BeSnP2 (I-42d) (wavelength: 450, thickness: 1000, diameter: 30, bias: 2, gap: HSE06, bands: semilocal) was studied in HSE06, with r2SCAN's spin-orbit correction, where its calculated photodiode band gap equals 1.61 eV.